Q: What does r²SCAN+rVV10 give for hydroxylated α-Al2O3(1-102), with 4.1 terminal OH and 4.1 bridging OH per nm², after replacing 8.2 OH per nm² by Br (1.22 nm^2 surface supercell) (remark: a rebuilt layer, which a real surface needn't reach; the starting surface has a lower form)?
A: The mean net atomic charge (Bader) of added Br with 2 Al neighbors is -0.80 e.